La2Pt3Hg3 (Amm2) by DFT-r2SCAN -> density of electronic states g(E) within roughly 0.2 eV on either side of the Fermi level 0.480 states/eV per atom
Fe$_4$Al$_3$ (I4/mmm) by DFT-r2SCAN -> formation energy per atom -0.20 eV atom⁻¹
CsScH2P2O8 (P2_1/c, no. 14) by DFT-r2SCAN (remark: without LO-TO splitting) -> ω$_{max}$(Γ) 3616 1/cm
Ni$_8$AuCoSn$_2$ (P3m1) by DFT-PBEsol -> formation energy per atom -0.03 eV atom⁻¹
RhNi$_2$Cu$_2$Al$_5$ (P4mm) by DFT-PBEsol -> lowest q = 0 optical phonon frequency ν$_{opt}$ (minus sign if imaginary) 84.47 1/cm
NiAs-type BeTe (P6$_3$/mmc), at p = 10 GPa by N12 -> density of electronic states g(E) within roughly 0.2 eV on either side of the Fermi level 0.163 states/eV per atom, avg. Fermi velocity v$_F$ 6.575 10⁵ m/s
CuCo5 (Cmmm) by DFT-PBEsol -> density of electronic states g(E) within roughly 0.2 eV on either side of the Fermi level 1.032 states/eV per atom, spin polarization around the Fermi energy -68.35 %, VRH shear modulus G 103.6 GPa, VRH Young's modulus 269.6 GPa, highest spin moment of any atom 1.690 μB, ν (Hill average) 0.301
ordered W$_{0.6}$Mo$_{0.4}$ (Fmmm) by DFT (LDA) -> density of electronic states g(E) within roughly 0.2 eV on either side of the Fermi level 0.535 states/eV per atom
MnFe$_4$Co$_4$Ni (P4mm) by DFT-r2SCAN -> net magnetization 2.12 μB/atom
Mn$_3$Al$_2$Ge (Cmmm) by PET-OMat-S (machine-learned potential) -> VRH shear modulus G 75.15 GPa, VRH Young's modulus 191.2 GPa, ν (Hill average) 0.272, longitudinal wave speed c$_L$ in a polycrystal 6.257 km/s, S-wave velocity of the polycrystalline material 3.502 km/s, Debye temperature (elastic) 491.6 K
Mg$_2$VO$_3$ (P-3m1) by rSCAN (remark: doubtful: a missing or small moment may come from starting with too little spin, or none) -> average volume per atom 9.0 Å³/atom
Mg$_2$PN$_3$ (Cmc2$_1$) by LAK -> lowest photon energy hν with α ≥ 10 μm⁻¹ 5.997 eV, reflectivity R(λ = 589 nm) 10.79 %, n(589 nm) 1.978, extinction coefficient κ (λ = 589 nm) 0.000, n(193 nm) 2.626, extinction coefficient κ (λ = 193 nm) 0.391
La$_4$RhCu$_3$ (Pmm2) by BEEF-vdW -> formation energy per atom -0.36 eV atom⁻¹
MnCo$_7$ (Fm-3m), at p = 6 GPa by DFT-r2SCAN (remark: doubtful) -> average volume per atom 10.9 Å³/atom
Al$_6$N$_2$P$_3$As (P3m1), biaxially strained by -1% in the (0001) plane by DFT-r2SCAN -> average volume per atom 16.9 Å³/atom
CuMn$_2$Al$_3$ (P4/mmm) by SevenNet-0 (machine-learned potential) -> formation energy per atom -0.26 eV atom⁻¹